DFT results

1. Pt(100)/CaZrO3(010) junction: r2SCAN+rVV10 (remark: this method failed a lab check: work of separation) work of interfacial separation 1.95 J m-2
2. Ti(10-10)/MgWO4(010) junction: r2SCAN+rVV10 minimum distance across the interface d_min 1.97 Å, dipole-induced potential shift at the interface 0.477 eV
3. amorphous AlLaO3 deposited on 4H-SiC: r2SCAN with hybrid band edges (remark: a learned potential made the glass) hole tunneling barrier 2.22 eV
4. LiF(100)/LaYO3(100) heterostructure: r2SCAN+rVV10 with HSE06 band edges valence band step from LaYO3 to LiF -3.68 eV, conduction band step from LaYO3 to LiF 1.81 eV
5. BeO(11-20)/MgF2(100) junction: r2SCAN+rVV10 work of interfacial separation 1.14 J m-2, minimum distance across the interface d_min 1.62 Å, dipole-induced potential shift at the interface -0.531 eV
6. Er(0001)/Ta2C(0001) junction: r2SCAN+rVV10 work of interfacial separation 3.56 J m-2, minimum distance across the interface d_min 2.97 Å, work function difference (Er minus Ta2C) -1.68 eV
7. Ir(111)/Ta2O5(111) interface: r2SCAN+rVV10 (remark: this method failed a lab check: a work of adhesion's change between two substrates) work of separation (WoS) 1.32 J m-2, work of adhesion W_ad (at most 2γ_metal) 1.32 J m-2, wetting angle θ 123 degrees
8. MgBr2(0001)/YOF(0001) junction: r2SCAN+rVV10 work of interfacial separation 0.292 J m-2, minimum distance across the interface d_min 3.37 Å, dipole-induced potential shift at the interface -0.310 eV
9. film of Pt(110) on AlP(110): r2SCAN+rVV10 with HSE06 band edges (remark: this method failed a lab check: a barrier's change between two metals on one substrate) E_c − E_F at the interface 0.840 eV, E_F − E_v at the interface 1.43 eV
10. P21/m MoTe2(001) on Fm-3m CaSe(100), fit 2: r2SCAN+rVV10 minimum distance across the interface d_min 3.47 Å, dipole-induced potential shift at the interface 0.210 eV
11. P63mc ZnO(10-10) on R-3c Ga2O3(10-11), fit 3: r2SCAN+rVV10 work of interfacial separation 1.75 J m-2, minimum distance across the interface d_min 1.89 Å, dipole-induced potential shift at the interface -1.29 eV
12. TmNi2RuBe2(221) surface (space group Cmmm, #65), spin polarisation off: DFT-r2SCAN surface energy γ 2.29 J m-2
13. Cr(110)/MgF2(101) interface: r2SCAN+rVV10 (remark: this method failed a lab check: a work of adhesion's change between two substrates) work of separation (WoS) 0.790 J m-2, work of adhesion W_ad (at most 2γ_metal) 0.791 J m-2, wetting angle θ 138 degrees
14. PtCoO2(0001)/Ba3V2O8(0001) junction: r2SCAN+rVV10 (remark: this method failed a lab check: work of separation) work of interfacial separation 1.33 J m-2
15. Ru4Be3Si (space group P4/mmm), (103) surface: DFT-r2SCAN surface energy γ 2.69 J m-2
16. Pt(110)/hexagonal GaN(11-20) junction, coincidence cell 2: r2SCAN+rVV10 (remark: this method failed a lab check: work of separation) work of interfacial separation 2.62 J m-2
17. CaZrO3(100)/CuGaSe2(110) heterostructure: r2SCAN+rVV10 with HSE06 band edges valence band step from CuGaSe2 to CaZrO3 -3.08 eV, conduction band step from CuGaSe2 to CaZrO3 1.19 eV
18. film of NdTe(100) on SiC(110) (F-43m): r2SCAN+rVV10 with HSE06 band edges (remark: this method failed a lab check: a barrier's change between two metals on one substrate; 4f levels left out) E_c − E_F at the interface 0.829 eV, E_F − E_v at the interface 1.39 eV
19. KMgF3(100)/Ge(100) heterostructure: r2SCAN+rVV10 with HSE06 band edges valence band step from Ge to KMgF3 -5.59 eV, conduction band step from Ge to KMgF3 3.53 eV
20. film of Ni3C(10-14) on AlGaAs2(112) [zincblende (110)]: r2SCAN+rVV10 with HSE06 band edges (remark: this method failed a lab check: a barrier's change between two metals on one substrate) E_c − E_F at the interface 0.895 eV, E_F − E_v at the interface 0.855 eV
21. Os(0001)/HfN(001) interface: r2SCAN+rVV10 work of separation (WoS) 4.05 J m-2, work of adhesion W_ad (at most 2γ_metal) 4.05 J m-2, wetting angle θ 83.6 degrees, vertical distance across the interface 2.48 Å
22. FeNi3(100)/InI(010) junction: r2SCAN+rVV10 minimum distance across the interface d_min 2.61 Å, dipole-induced potential shift at the interface 1.54 eV
23. NbAs2(20-1)/Si3Ge(210) [diamond structure (310)] junction: r2SCAN+rVV10 (remark: this method failed a lab check: work of separation) work of interfacial separation 1.81 J m-2
24. WO3(001)/AgTcO4(001) heterostructure: r2SCAN+rVV10 with HSE06 band edges valence band step from AgTcO4 to WO3 -0.0224 eV, conduction band step from AgTcO4 to WO3 -0.875 eV
25. ErIrB4 (space group Pbam, #55): DFT-r2SCAN formation energy -0.68 eV per atom
26. hexagonal GaN(10-10)/La2O2S(01-11) junction: r2SCAN+rVV10 work of interfacial separation 1.09 J m-2, minimum distance across the interface d_min 1.86 Å, dipole-induced potential shift at the interface 0.759 eV
27. ZrSeS on PtSeS: r2SCAN+rVV10 with HSE06 band edges conduction band step from PtSeS to ZrSeS -0.268 eV
28. Pd4Se(001)/Cu(100) junction: r2SCAN+rVV10 work of interfacial separation 3.42 J m-2, minimum distance across the interface d_min 2.43 Å, work function difference (Pd4Se minus Cu) 0.231 eV
29. Ag(110)/ZnGa2O4(110) junction, coincidence cell 2: r2SCAN+rVV10 (remark: this method failed a lab check: work of separation) work of interfacial separation 1.05 J m-2
30. P42/mnm GeO2(110) on C2/m Ga4GeO8(001): r2SCAN+rVV10 work of interfacial separation 2.38 J m-2, minimum distance across the interface d_min 1.88 Å, dipole-induced potential shift at the interface 0.496 eV
31. TiSi2(010) (Cmcm)/BAs(110) junction: r2SCAN+rVV10 (remark: this method failed a lab check: work of separation) work of interfacial separation 2.19 J m-2
32. AgCl(100)/cubic LaAlO3(100) heterostructure: r2SCAN+rVV10 with HSE06 band edges valence band step from LaAlO3 to AgCl 1.11 eV, conduction band step from LaAlO3 to AgCl -1.40 eV